Computed values

rev-vdW-DF2 gives Cd2GeSe4 [I-4] (remark: doubtful: it includes the strain energy of another functional's geometry) an E_f of -0.42 eV atom⁻¹.

DFT-PBEsol predicts that BeCd3SeTe3 [#38] has a volume per atom of 29.4 Å³/atom.